We ran DFT-r2SCAN on the (001) surface of rock-salt ScN (Fm-3m) (13.6 Å film) (remark: doubtful: it includes the strain energy of another functional's geometry) and found that its surface energy is 1.37 J/m2. When the (001) surface of high-temperature clinoenstatite (MgSiO3) (C2/c) (9.8 Å film) is calculated with DFT-PBEsol, the surface energy is 1.14 J/m2. We ran MACE-MPA-0 (machine-learned potential) on the (001) surface of calcium magnesium oxide CaMgO4 (P21/c, #14) (5.2 Å film) and found that its surface energy is 0.68 J/m2. When the (11-20) surface of Al2PAs (R3m, #160) (4.0 Å film) is calculated with PET-OMAD-S+D3(BJ) (machine-learned potential), the surface energy is 1.00 J/m2.